{"compound": "Li2GeO3", "space_group": "Cmc21", "system": "-0.8% (001) biaxial strain", "method": "PET-MAD-S 1.6 (machine-learned potential)", "strain energy [meV per atom]": 0.640, "average in-plane normal stress (+ tensile, − compressive) [GPa]": -1.248}
{"compound": "wurtzite CdS", "system": "+1% (10-10) biaxial strain", "method": "DFT-PBEsol", "strain energy [meV per atom]": 1.022, "average in-plane normal stress (+ tensile, − compressive) [GPa]": 0.809}
{"compound": "GeSi9C2", "space_group": "P3m1", "system": "+1.5% (0001) biaxial strain", "method": "PET-MAD-S 1.6 (machine-learned potential)", "strain energy [meV per atom]": 4.610, "average in-plane normal stress (+ tensile, − compressive) [GPa]": 2.841}
{"compound": "RuWO5", "space_group": "Amm2", "system": "-0.75% biaxial strain in the (100) plane", "method": "DFT (r2SCAN)", "remark": "doubtful: it includes the strain energy of another functional's geometry", "strain energy [meV per atom]": 4.548}
{"compound": "Nb4AsP3", "space_group": "C2", "system": "uniaxial strain ∥ [010]: -3%", "method": "DFT-PBE", "strain energy [meV per atom]": 9.799, "uniaxial tensile stress (negative in compression) [GPa]": -6.281}
{"compound": "Cs2RbI3", "space_group": "I4/mmm", "system": "-1.5% uniaxial strain along [001]", "method": "DFT-PBEsol", "strain energy [meV per atom]": 1.054, "uniaxial tensile stress (negative in compression) [GPa]": -0.423}
{"compound": "TiWO5", "space_group": "Amm2", "system": "-2.4% (001) biaxial strain", "method": "PET-OMat-S (machine-learned potential)", "strain energy [meV per atom]": 26.32, "average in-plane normal stress (+ tensile, − compressive) [GPa]": -13.66}
{"compound": "Li2CoGeO4", "space_group": "P2/m", "system": "uniaxial strain ∥ [010]: +2%", "method": "rigid-ion Morse (force field)", "strain energy [meV per atom]": 3.182, "uniaxial tensile stress (negative in compression) [GPa]": 5.583}
{"compound": "FeCo9", "space_group": "P-6m2", "system": "ε = +4.5% along [1-100], all other strain components zero", "method": "MEAM (force field)", "strain energy [meV per atom]": 19.89, "uniaxial tensile stress (negative in compression) [GPa]": 12.10}
{"compound": "Mo3WS8", "space_group": "Pmm2", "system": "-1.6% (010) biaxial strain", "method": "CHGNet 0.3.0+D3(BJ) (machine-learned potential)", "strain energy [meV per atom]": 6.399, "average in-plane normal stress (+ tensile, − compressive) [GPa]": -3.561}
{"compound": "SnSi2O6", "space_group": "C2", "system": "uniaxial strain ∥ [100]: -1%", "method": "PET-OMAD-S (machine-learned potential)", "strain energy [meV per atom]": 0.168, "uniaxial tensile stress (negative in compression) [GPa]": -0.369}
{"compound": "SnGeO4", "space_group": "P21/c", "system": "+3% biaxial strain in the (001) plane, other dimensions held", "method": "rigid-ion Morse (force field)", "strain energy [meV per atom]": 30.71, "average in-plane normal stress (+ tensile, − compressive) [GPa]": 14.17}